DFT results

Formula & Symmetry & System & Method & Remark & Result \\
\hline
S$_8$SnVW$_2$ & #8 & Mo atom occupying a W lattice site (site 1 of 2), 1 in 4 & MACE-MPA-0 (machine-learned potential) & doubtful: it includes the strain energy of another functional's geometry & substitution energy E$_{sub}$ -0.13 eV \\
Y8GaTe4S3 & R-3m & - & vdW-DF2 & - & DOS within ~0.4 eV of E$_F$ 0.408 states/eV per atom \\
Al$_7$As$_2$P$_5$ & #8 & neutral Al monovacancy (site 1 of 7), 42-atom cell & DD-PBE0 & - & net spin magnetisation per cell 3 Bohr magnetons; largest single-site spin moment (m$_{max}$) 0.262 Bohr magnetons \\
LaH2I & P-3m1 & - & rVV10 & - & mean atomic volume 21.1 A^3/atom \\
CN$_2$Ni & #63 & As atom occupying a N lattice site, 1 in 16 & HSE12s & - & calculated HOMO-LUMO gap 2.196 eV; net spin magnetisation per cell 0.000 Bohr magnetons; largest single-site spin moment (m$_{max}$) 1.706 Bohr magnetons \\
BaPb$_4$S$_3$Te$_2$ & #44 & - & DFT-r2SCAN & doubtful: the cell and its end members may not have kept one structure & ΔE$_{mix}$ vs. Immm BaPb$_4$Te$_5$ and Immm BaPb$_4$S$_5$ 43.45 meV/atom \\
ZrRu2Si2 & I4/mmm & (100) surface, 6.1 Å film & vdW-DF2 & doubtful: it includes the strain energy of another functional's geometry & E$_{surf}$ 1.80 J m⁻² \\
GeHf$_2$N & #194 & - & PET-MAD-S 1.6 (machine-learned potential) & - & mean atomic volume 15.4 A^3/atom \\
CoCuNiTi & #99 & (110) surface plane, 6.3 Å film & DFT-r2SCAN & - & DOS within ~0.2 eV of E$_F$ 0.603 states/eV per atom; degree of spin polarisation around E$_F$ -22.05 %; largest single-site spin moment (m$_{max}$) 1.246 Bohr magnetons \\
GePb$_4$Te$_5$ & #79 & - & PET-MAD-S 1.6 (machine-learned potential) & - & formation energy -0.41 eV per atom \\
PtPd8Zn2 & C2/m & (100) surface, 13.4 Å film & DFT-PBEsol & - & DOS within ~0.2 eV of E$_F$ 1.170 states/eV per atom \\
Hf$_3$Se$_8$Zr & #1 & - & rev-vdW-DF2 & doubtful: it includes the strain energy of another functional's geometry & ΔE$_{mix}$ vs. Pca21 ZrSe$_2$ and Pca21 HfSe$_2$ -0.078 meV/atom \\